Computed values

Within HSE06 ΔSCF on r2SCAN geometries, Sn on In's site next to Zn on Ga's site in CuAu-I ordered InGaAs2 [P-4m2] (In and Ga in alternate (001) planes (the real alloy is mostly random), charge 0, atom: Sn with 4 As at 2.60 to 2.63 Å, part of the defect) (remark: such values missed their lab check, which had only other elements; one k-point can split like atoms by about 0.3 eV) is found to have a core-level Sn 3d binding-energy shift (relative to Sn on In's site at charge +1) of -0.26 eV.
The (V<sub>O</sub>–In<sub>Sn</sub>) defect complex in alpha-SnO (charge +1, atom: Sn with 3 O at 2.14 to 2.17 Å, 2.3 Å from the defect) was studied in r2SCAN ΔSCF (remark: such values missed their lab check, which had only other elements), where its core-level Sn 3d binding-energy shift (relative to the perfect crystal) equals 0.13 eV, its initial-state part of the Sn 3d shift (relative to the perfect crystal) equals 0.33 eV and its final-state (screening) part of the Sn 3d shift (relative to the perfect crystal) equals -0.20 eV.